Calculated properties

compound  space group  theory  density of states within about 0.2 eV of the Fermi energy [states/eV per atom]
orthorhombic Zn2HgSe3  #71  DFT-PBE  0.375